Simulation summary

Y2GaSiI2 [P3m1] | r²SCAN | bulk modulus: 24 GPa
LiNbRhIn [F-43m] | r2SCAN+rVV10 | crystallographic density D_x: 8.47 g/cc | E_coh per atom: 4.66 eV/atom
NbSiSe [P4/nmm] | r²SCAN | shear modulus: 33 GPa | modulus of elasticity: 82 GPa
HP-VPP | r2SCAN+U | formation energy per atom: -2.47 eV/atom
Y2CS [R-3m] | r²SCAN | crystallographic density D_x: 4.83 g/cc | energy relative to competing phases: -44 meV atom⁻¹ | E_coh per atom: 6.24 eV/atom
Y2WMoB8 [Pmc21] | HSE | calculated direct gap E_g^dir: 0.60 eV
bismuth iridate [Imma] | r²SCAN | shear modulus: 86 GPa | modulus of elasticity: 225 GPa
Ag2MgGeSe4 [I-42m], temperature: 300 | r²SCAN | κ_L along the highest-κ direction at room temperature (r2SCAN, BTE): 0.84 W m-1 K-1 | κ_L (avg., isotopically pure, 300 K, r2SCAN-BTE): 0.76 W m-1 K-1 | proportion of heat-carrying phonon scattering due to four-phonon interactions in an r2SCAN BTE calculation at room temperature: 29.1 % | Λ at κ_cum/κ_L = 0.5 (r2SCAN phonon BTE, 300 K): 5.4 nm | lattice contribution to the thermal conductivity along a at room temperature (Boltzmann transport, r2SCAN functional): 0.84 W m-1 K-1 | lattice thermal conductivity along the b axis at room temperature (BTE, r2SCAN): 0.84 W m-1 K-1
CsSi3As3 [Pmn21] | r2SCAN+rVV10 | shear modulus: 19 GPa | modulus of elasticity: 47 GPa
Zn10PbSn [I41/amd], (100) surface | r²SCAN | surface formation energy: 0.52 J/m^2
HgAsP [C2221] | r2SCAN+rVV10 | shear modulus: 18 GPa | modulus of elasticity: 45 GPa
Hg2VO3 [P-1], carriers: holes | HSE | smallest principal hole effective mass (HSE06): 0.30 m0 | largest principal hole effective mass (HSE06): 12.6 m0 | assured hole DOS mass m_dh calculated with the HSE06 hybrid functional: 1.60 m0 | HSE06 hole complexity factor: 4.4 | assured hole Fermi surface complexity factor (HSE06): 4.4 | HSE06 minimum direct VB1–VB2 splitting near the VBM: 1.82 eV
Ba6CeO8 [Fm-3m] | r²SCAN | shear modulus: 37 GPa | modulus of elasticity: 96 GPa
4H-zinc sulphide [P63mc], temperature: 300 | Boltzmann equation in r2SCAN | mean κ_lat at room temperature obtained by solving the phonon Boltzmann equation with r2SCAN force constants: 31.03 W m-1 K-1 | r2SCAN phonon thermal conductivity κ_ph in the direction of poorest heat conduction at room temperature: 30.1 W m-1 K-1 | anisotropy factor κ_lat(max)/κ_lat(min) at room temperature from the BTE with the r2SCAN meta-GGA: 1.05 | r2SCAN Boltzmann-equation mean phonon linewidth relative to frequency at room temperature: 1.83 % | wave-like tunneling fraction of the lattice thermal conductivity at room temperature from the Boltzmann transport equation with r2SCAN: 0.51 %; vs measured: ZnS (phase not stated): thermal conductivity 0.26 W/(cm K) (300 K)
Al2GeSe [I-42d], temperature: 300 | r²SCAN | c-axis κ_lat at room temperature from first-principles Boltzmann transport (r²SCAN): 21.68 W m-1 K-1 | lattice thermal conductivity enhancement on isotopic purification at room temperature (r2SCAN): 6.4 %
zirconium trihydride [R3m] | r²SCAN | average volume per atom: 8.0 Å3/atom
ScZr2C3 [P-3m1] | r²SCAN | crystallographic density D_x: 5.61 g/cc | energy relative to competing phases: 84 meV atom⁻¹ | E_coh per atom: 7.16 eV/atom | DOS(E_F): 0.34 per eV per atom
ZnGa6 [R-3] | r²SCAN | average volume per atom: 17.6 Å3/atom
Li2MgB4 [R-3m], spin-orbit: if heavy | anisotropic Eliashberg theory in r2SCAN | anisotropic Eliashberg T_c (r2SCAN, with any spin-orbit correction): 34.8 K
AgGe2P3 [Cmc21] | Meep, on r2SCAN with the gap of HSE06 | wire-grid polarizer extinction ratio at 365 nm: 40.2 dB | transmittance of the wire-grid polariser at a wavelength of 365 nm: 63 %
Sn3IrF3 [R-3c] | r2SCAN+rVV10, calibrated | ¹¹⁹Sn isomer shift: 2.48 mm/s
Rb2Hg2Cd4Te7 [P42nm] | HSE | calculated direct gap E_g^dir: 1.74 eV | calculated E_gap with SO coupling: 1.53 eV | crystallographic density D_x: 5.68 g/cc | energy relative to competing phases: 14 meV atom⁻¹
Ba4PbBi5 [Pmmm] | r2SCAN+rVV10 | calculated band gap: 0.00 eV
La2ZnGaSiAsO2 [R3m] | r²SCAN | shear modulus: 41 GPa | modulus of elasticity: 107 GPa
Ba2SnSbN [R3m] | HSE | calculated direct gap E_g^dir: 1.82 eV
Ti3Co2Cd [Fd-3m] | r2SCAN, at 300 K with vibrations | phonon-corrected volume V at room temperature from the r2SCAN meta-GGA: 15.29 Å3/atom
Rb2ZnSiTe4(110) slab [I-42m] | r²SCAN (remark: may be polar) | surface formation energy: 0.66 J/m^2
Mg2CdV2O8 [P21/c] | HSE | calculated direct gap E_g^dir: 5.05 eV
Cd4SiAs4 [P-421c] | r2SCAN+rVV10 | bulk modulus: 66 GPa
Sc3Zn2Al6Ge(010) slab [Pmmm] | GGA-PBEsol | surface formation energy: 1.38 J/m^2
V2O5 [Cc] | HSE | calculated band gap: 2.96 eV; vs measured: V2O5 (Pmmn): band gap 2.17 eV
NaBi3S5 [P-1] | DD-RSH-CAM with spin-orbit coupling | calculated bandgap difference (lowest direct − fundamental, DD-RSH-CAM): 0.06 eV